Computed values

Within rev-vdW-DF2, the band of the Si-O stretch of OH bonded to Hf and Si (one mode per cell) at the reacting site after the step O-SiMe3* + HfCl4 → O-HfCl3* + SiMe3Cl (earlier: SiMe3(NMe2) binds at O-H and loses NMe2 as HNMe2) on SiO<sub>2</sub>(101) (α-cristobalite, 4.9 single silanols/nm²) (in-plane cell area of 1.6 nm²) (remark: such values missed their lab check in r2SCAN+rVV10; the product may have lower forms; less sure, as it couples to atoms that were held) is found to have a harmonic wavenumber of 799 cm-1.
Nitrogen substituting for oxygen paired with zirconium substituting for scandium in cubic Sc<sub>2</sub>O<sub>3</sub> (lowest-energy configuration for each charge state) was studied in hybrid DFT (HSE06) (remark: the supercell may bias an open shell's anisotropy; not checked against measurements), where its lowest principal value of the elastic dipole (positive if it expands the crystal) (charge +1, Fermi level at the valence band top) equals 3.4 eV, its middle principal value of the elastic dipole (positive if it expands the crystal) (charge +1, Fermi level at the valence band top) equals 4.5 eV and its highest principal value of the elastic dipole (positive if it expands the crystal) (charge +1, Fermi level at the valence band top) equals 6.2 eV.
the Rh(001)/P4mm-PbTiO<sub>3</sub>(001)/Rh(001) junction in short circuit (thickness 16 cation planes, TiO<sub>2</sub> at the lower interface and PbO at the upper, fcc Rh at the film's in-plane lattice constant, abrupt interfaces, one domain) was studied in PBEsol on r2SCAN+rVV10 geometries (remark: not checked against measurements), where its energy difference between the polarities (polarized up minus down) equals -0.75 J/m².
CH<sub>3</sub>N* → CH<sub>2</sub>N* + H* on the Al-terminated Ni<sub>2</sub>Al<sub>3</sub>(10-11) surface was studied in optB88-vdW//rev-vdW-DF2 (remark: not checked against measurements), where its reaction energy (each species adsorbed separately) equals -0.02 eV.
An O atom (bonded to 3 In; 2.97 Å from the defect) at interstitial H (charge -1; as H on metal; nearest metals In at 1.9 Å, In at 1.9 Å, In at 2.4 Å, In at 3.1 Å and In at 3.2 Å) in amorphous In-Ga mixed oxide with a molar In-to-Ga ratio of 3:1 was studied in DFT (r2SCAN) (remark: such values missed their lab check; a learned potential made the glass; usually not the lowest form at this charge), where its quadrupole coupling C_Q of ¹⁷O equals 4.80 MHz and its field-gradient asymmetry η equals 0.74.
Within r2SCAN+rVV10 on rev-vdW-DF2 geometries, an ordered monolayer of the sulfonic acid C10H5F17O3S (R-SO3H → RSO3* + ½ H2, R = 1H,1H,2H,2H-perfluorodecyl) on bare Ta(110) (3.72 molecules per nm², 2 per cell) (remark: not checked against measurements) is found to have a reaction energy per molecule (from the uncoated surface and the gas, negative if favourable) of -3.57 eV and a work function of the uncoated surface of 5.01 eV.
Within harmonic transition-state theory on rev-vdW-DF2, the reaction Mo(PhEt)* + O* → Mo* + cyclo[C(CH2CH3)(O)CHCHCHCHCH]* on Mo(110) (PhEt: ethylbenzene) (remark: this method missed its lab check on barriers; an adsorbate's ring lies on the surface, and has nearly left its metal; the saddle is only one stage's, and another may be higher; the barrier may be far too high, as the path may not begin at the reactant's lowest pose; DFT didn't follow the whole path) is found to have a log10 of the forward rate constant in s⁻¹ (200 °C, per site at unit coverages) of -18.4, a log10 of the forward rate constant in s⁻¹ (300 °C, per site at unit coverages) of -13.0 and a log10 of the forward rate constant in s⁻¹ (400 °C, per site at unit coverages) of -9.3.
the gas-phase ligand exchange Cu(Me-amd) + AlH3 → CuH + AlH2(Me-amd) (Me-amd: N,N'-dimethylacetamidinate) was studied in ωB97X-D3(BJ), where its reaction entropy at 298 K and 1 bar equals -14.6 J/(mol K).
Within PBE0-D3(BJ) on r2SCAN+rVV10 geometries, the reaction Sn-O + H2O → Sn-OH + H-O of one molecule with one Sn-O bond in amorphous SnO<sub>2</sub> network (one bond selected for low E<sub>product</sub>, r = 1.97 Å, θ(Sn–O–Sn) = 142°, nearest neighbors of attacked Sn: 5 O, of leaving O: 2 Sn) (remark: barely checked against measurements; a learned potential made the glass; other bonds change too; probably about 0.2 eV too low, to judge by coupled cluster on molecules; the search is unsure in glasses with a metal; the attacked bond doesn't fully break) is found to have a transition-state energy (relative to the free gas and the empty glass) of -0.44 eV and an activation barrier (from the molecule's lowest state beside the bond) of 0.39 eV.
Within r2SCAN molecular dynamics, the recoil ejection of N from the surface of (111) surface of copper, initially bare, with 6.1 nitrogen atoms added per square nanometer (N sitting 0.16 Å below the top atom, 4-fold coordinated to substrate Cu, kicked straight out along the normal, lateral cell area 0.66 nm², 0 K) (remark: this method missed its lab check on differences between elements' cohesive energies) is found to have a threshold recoil energy of 6.02 eV and a ratio of the threshold recoil energy to the frozen-atom removal energy of 1.13.
Magnesium substituting for gallium paired with zinc substituting for gallium in GaN (gallium nitride) (lowest-energy configuration for each charge state) was studied in DFT (r2SCAN) (remark: not checked against measurements), where its relaxation volume (charge 0) equals 3.9 Å³, its slope of the formation energy with tensile biaxial strain in the (001) plane (charge 0) equals -54 meV/%, its slope of the formation energy with tensile strain under uniaxial stress along [100] (charge 0, minimum over orientations) equals -24 meV/% and its slope of the formation energy with tensile strain under uniaxial stress along [100] (charge 0, maximum over orientations) equals -6 meV/%.
Within optB88-vdW on rev-vdW-DF2 geometries, an ordered monolayer of the carboxylic acid C7H5F9O2 (R-COOH → RCOO* + H*, R = 1H,1H,2H,2H-perfluorohexyl, H* on a surface anion) on bare m-WO<sub>3</sub>(001) surface (grafting density 3.69 molecules/nm², 2 per simulation cell) (remark: not checked against measurements; protons moved, so the layer isn't quite the equation's product) is found to have a reaction energy per molecule (from the uncoated surface and the gas, negative if favourable) of -2.16 eV.
Substitutional barium in Si (+1 charge state, spin 1/2, Ba relaxed off-center) was studied in hybrid DFT (HSE06) (remark: from a small supercell, whose images affect the defect strongly; rough, as an atom is too loosely held to be harmonic), where its on-site force constant of Ba (softest direction) equals 2.6 eV/Å², its on-site force constant of Ba (intermediate direction) equals 6.0 eV/Å² and its on-site force constant of Ba (stiffest direction) equals 8.5 eV/Å².
Within PBEsol ΔSCF on r2SCAN+rVV10 geometries, a Si atom (in C4H11O3Si; bonded to 3 O, and to O of the surface) of the adsorbed product of the step O-Si(OEt)3* + H2O → O-Si(OH)(OEt)2* + EtOH (earlier: Si(OEt)4 binds at O-H and loses OEt as EtOH) on amorphous InGaZnO<sub>4</sub> with 6.9 OH groups/nm² (surface coverage 0.86 nm⁻²) (remark: not checked against measurements; one small patch, and a learned potential made the glass; the surface is metastable, as it has a lower form; the product may have lower forms) is found to have a core-level Si 2p3/2 binding-energy shift (relative to Si bonded to 4 O in gaseous Si(OEt)4) of -1.12 eV.
Within HSE06 + one-dimensional multiphonon theory, vanadium substituting for silicon paired with a carbon-site vacancy in 4H-SiC (on the hexagonal site of C and the quasi-cubic site of Si, magnetic moment 0 μB at charge -1 and 1 μB at charge -2, metastable configuration at charge -1) (remark: may be a broken-symmetry spin state; a lower electronic state was found; such values missed their lab check badly, and real capture can be far faster) is found to have a direct multiphonon capture cross-section at 300 K (electron capture at charge -1) of 5.5e-19 cm², a direct multiphonon capture cross-section at 150 K (electron capture at charge -1) of 1e-19 cm², a direct multiphonon capture cross-section at 450 K (electron capture at charge -1) of 1.5e-18 cm², a direct multiphonon capture coefficient at 300 K (electron capture at charge -1) of 1.1e-11 cm³/s and an activation energy of the capture cross-section near 300 K (electron capture at charge -1) of 0.06 eV.
Within DFT (r2SCAN), a Ga atom (bonded to 5 O; 3.54 Å from the defect) at an O vacancy (charge +2; the missing O was bonded to 3 Ga; nearest metals Ga at 1.9 Å, Ga at 2.2 Å, Ga at 2.3 Å, Ga at 3.0 Å and Ga at 3.5 Å) in amorphous Ga-Zn mixed oxide with a molar Ga-to-Zn ratio of 5:1 (remark: such values missed their lab check; a learned potential made the glass) is found to have a quadrupole coupling C_Q of ⁷¹Ga of -14.3 MHz and a field-gradient asymmetry η of 0.18.
Within DD-PBE0 + transition-state theory with r2SCAN prefactors, a-In-W-O (In:W = 14:1) containing an H_i defect (per-site values, averaged) (remark: a learned potential made the glass; not checked against measurements) is found to have a log10 of the lowest-barrier hop's rate per second (charge +1, the proton moves to another O, at 100 °C) of 5.8, a log10 of the lowest-barrier hop's rate per second (charge +1, the proton moves to another O, at 250 °C) of 7.8 and a log10 of the lowest-barrier hop's rate per second (charge +1, the proton moves to another O, at 400 °C) of 8.9.
Nitrogen substituting for oxygen paired with titanium substituting for hafnium in zircon-type HfSiO<sub>4</sub> (charge 0, spin 1/2, about Cs symmetry, nucleus: N with 1 Si at 1.73 Å, 1 Ti at 2.06 Å and 1 Hf at 2.31 Å, part of the defect and with the most spin) was studied in hybrid DFT (HSE06), where its net p spin on the atom (in its PAW sphere) equals 0.547 electrons.
thermal ALD of RuAl on Al-terminated RuAl(100) from RuCp2, then Al(C2H5)3 (doses: 10 Pa for 2 s then 100 Pa for 10 s, with 5 s purges) was studied in a mean-field microkinetic model on r2SCAN+rVV10//rev-vdW-DF2 (worse than guessing on published processes) (remark: this model missed its lab check; the model has no sink for the precursor's carbon, so any that stays limits growth; the cycles deposit an excess of the co-reactant's metal, with solid Al4C3 favoured; the co-reactant alone keeps depositing its own metal), where its net Al growth per cycle (300 °C) equals 1900 atoms/nm² and its net Ru growth per cycle (300 °C) equals 0.022 atoms/nm².
A C atom (in C14H18Ru; bonded to H and 2 C, and to Ru of the surface; C-C 1.43 to 1.47 Å, C-surface Ru 2.19 Å) of reacted Ru(EtCp)2 (rearranged) on clean Ru(0001) (surface coverage 0.99 nm⁻²) was studied in PBEsol ΔSCF on r2SCAN+rVV10 geometries (remark: its lab check passed, but had no case like this; other products may be lower), where its core-level C 1s binding energy (from the Fermi level, calibrated to one measured line) equals 283.83 eV.
Within r2SCAN+rVV10//rev-vdW-DF2, the reaction SiH2Cl2* → SiHCl2* + H* on Ni/Si-terminated NiSi(111) precovered with 8.6 CO per nm² (1.16 nm² cell) (remark: the same calculation in rev-vdW-DF2 missed its lab check on clean surfaces' barriers; the surface itself rearranges; the barrier may be too high, as the path starts above the reactants' lowest state) is found to have an activation barrier from the adsorbed reactant of 1.47 eV.
An ordered monolayer of the thiol C18H38S (R-SH → RS* + H*, R = octadecyl, H* on a surface anion) on uncovered β-Ga<sub>2</sub>O<sub>3</sub> (010) surface (grafting density 2.91 molecules/nm², 2 per simulation cell) was studied in optB88-vdW on rev-vdW-DF2 geometries (remark: not checked against measurements; the uncoated surface has a lower, rebuilt form), where its reaction energy per molecule (from the uncoated surface and the gas, negative if favourable) equals -4.38 eV.
Interstitial C in C (Fd-3m) (charge -1, D2 but nearly D2d symmetry, local vibrational mode: the 2nd highest of 2) was studied in DFT (r2SCAN), where its isotope shift of the harmonic wavenumber (¹³C in place of ¹²C at the defect's C) equals -35.9 cm-1.
Zn at the coincidence boundary between Ru (0001) and WC-prototype TaN (0001) terminated by N (one impurity atom per 1.01 nm², near-coincidence match of 16:13 surface cells, in-plane rotation 13.9°, misfit accommodated by straining TaN 2.2% and 2.2%) was studied in DFT (PBEsol) (remark: not checked against measurements; an idealized interface, with no sites tried inside the TaN), where its segregation energy from a substitutional site in bulk Ru (negative if bound) (most stable site) equals -0.98 eV.
Within DFT (r2SCAN), Ni<sub>i</sub> migration in ZrC (zirconium carbide) (Fm-3m) is found to have a Bader charge of Ni (in the lowest state) of -0.02 e, a magnetic moment of Ni (in the lowest state) of 0 μB, a relaxation volume (in the lowest state) of 14.6 Å³, a shortest Ni-C distance (in the lowest state) of 2.04 Å and a shortest Ni-Zr distance (in the lowest state) of 2.29 Å.
the aqueous oxidation of the Si-B bond of SiH2(OH)-BH3⁻ (a cluster model of boron-doped silicon) by H2O2 with F⁻ (one-step oxidation mechanism, with 3 additional explicit waters, etchant as a preformed complex at 1 M) was studied in PBE0-D3(BJ)/SMD//B3LYP-D4 (remark: this method missed its lab check; continuum solvation is poor at so high a charge), where its Gibbs energy of the reactant complex relative to the separated reactants (25 °C) equals 18.9 kJ/mol, its Gibbs energy of the transition state relative to the separated reactants (Si-O forms, B-O forms, Si-B breaks, O-O breaks and H transfer, 25 °C) equals 125.6 kJ/mol and its Gibbs energy of the product complex relative to the separated reactants (25 °C) equals -447.8 kJ/mol.
a C vacancy near the interface of SiO2 on the polar faces of 4H-SiC (model 3) (1.2 Å into the 4H-SiC from interface 1, the Si face, (0001), of 4H-SiC against SiO2, at a site bonded to 4 Si, Fermi level at the VBM of 4H-SiC, against graphite) was studied in HISS (remark: one site in one model; the defect moves or rebonds away from this site; not checked against measurements), where its formation energy (charge +2) equals 1.25 eV and its formation energy (charge +1) equals 3.10 eV.
Within PBEsol on HSE06 geometries, beryllium substituting for hafnium in monoclinic HfO<sub>2</sub> (charge -1, spin 1/2, about C1 symmetry, nucleus: O with 3 Hf at 2.09 to 2.18 Å and 1 O at 2.19 Å, 2.19 Å from the atom with the most spin) (remark: this charge is never the stable one) is found to have an isotropic ¹⁷O hyperfine coupling a of -38.6 MHz, an axial ¹⁷O hyperfine coupling b (A∥ = a + 2b) of -47.6 MHz, a quadrupole coupling eQVzz/h of ¹⁷O of -5.11 MHz and a net spin on the atom (in its Voronoi cell) of 0.309 electrons.
layered hexagonal (held flat) GaN with In on 16.7% of the cation sites (clamped to the wurtzite phase's (0001) plane at -1% biaxial strain, one quasi-random Ga40In8N48 cell) was studied in r2SCAN+rVV10 (remark: not checked against measurements), where its lattice constant a equals 3.204 Å and its lattice constant c equals 5.324 Å.
Within DD-PBE0 on HSE06 geometries, zinc substituting for germanium in rutile GeO<sub>2</sub> (P4<sub>2</sub>/mnm) (charge -1, spin 1/2, about D2h symmetry, nucleus: Ge with 6 O at 1.87 to 1.91 Å, 5.32 Å from the atom with the most spin, mean of 4 alike) (remark: the isotropic part lacks core polarization) is found to have an isotropic ⁷³Ge hyperfine coupling a of 0.71 MHz and an axial ⁷³Ge hyperfine coupling b (A∥ = a + 2b) of -0.03 MHz.
Within DFT (r2SCAN), an arsenic-on-gallium antisite defect paired with silicon substituting for gallium in GaAs (gallium arsenide) (charge +1, Cs symmetry, atom: the defect's Si, with 4 As as neighbours) (remark: the cell may be too small) is found to have a single-atom (Einstein) wavenumber (stiffest axis, with all other atoms held) of 351 cm-1, a single-atom (Einstein) wavenumber (middle axis, with all other atoms held) of 342 cm-1 and a single-atom (Einstein) wavenumber (softest axis, with all other atoms held) of 336 cm-1.
Cr on Si's site in Si2N2O (Cmc21) (net spin 3 μB at charge -1 and 4 μB at charge -2) was studied in HISS + one-dimensional multiphonon theory with HSE06 coupling (remark: depends on where the coupling is taken; such values missed their lab check badly, and real capture can be far faster), where its direct multiphonon capture cross-section at 300 K (electron capture at charge -1) equals 2.9e-20 cm².